Calculated properties

According to DFT-PBE, Si7C in No. 215 (ε = +3% along [001], all other strain components zero) has a mean nearest-neighbour distance of 2.165 angstrom, a min. Si–1NN distance of 2.047 angstrom and a longest Si–neighbour distance in the first coordination sphere of 2.363 angstrom.

According to AM05, Ta2PSbS2 in No. 8 (sheared by +2.25% between the [010] and [100] axes) has a N(E) within ~0.2 eV of EF of 0.365 states/eV per atom, a total energy per atom referenced to zero strain of 1.798 meV atom⁻¹ and a shear stress σs of 1.387 GPa.

At the rev-vdW-DF2 level, CaSn2ZnSe4 in No. 99 (at p = 4 GPa) shows an atomic volume of 23.5 Å^3/atom.

At the DFT (LDA) level, WMoO6 in P4cc (+0.5% biaxial strain in the (001) plane) (remark: doubtful) shows a hole eff. mass (directional harmonic avg.) of 1.817 mₑ.

According to DFT-r2SCAN, NbTaCSi in No. 160 (at p = 2.5 GPa) has a volumetric strain of -1.207 %.

At the PBE+U level, RbCrPbO4 in No. 62 shows a maximum site-projected spin moment of 1.030 μB.

At the SCAN level, Co2Ni in No. 140 shows a N(E) within ~0.2 eV of EF of 0.971 states/eV per atom, an electron spin polarization in an energy window around EF of -72.65 % and a maximum site-projected spin moment of 1.989 μB.

At the vdW-DF-cx level, W3MoSi8 in P2/m shows a N(E) within ~0.4 eV of EF of 0.117 states/eV per atom.

At the DFT-r2SCAN level, V3InO6 in No. 146 (ferromagnetic order) shows a maximum site-projected spin moment of 1.308 μB.

According to r²SCAN+D3(BJ), TaCl2I2 in No. 71 (sheared by +2.25% between the [010] and [100] axes) has a mean nearest-neighbour distance of 2.521 angstrom, a min. I–1NN distance of 2.753 angstrom and a longest I–neighbour distance in the first coordination sphere of 2.901 angstrom.

At the DFT-PBEsol level, Ag2CoSn in No. 6 shows a formation energy of 0.16 eV atom⁻¹.

According to mBJ, 24R-SiC (+3% equibiaxial strain in (0001)) has a conduction-band effective mass of 0.45 mₑ. As measured, unstrained SiC (α, wurtzite, P63mc) has an electron mass of 0.6 m_e.